First-principles data

## CrAu₈Ag₂ (P-1)
PBEsol results
remark: not the ground state; without LO-TO splitting
top zone-centre optical mode: 187 cm⁻¹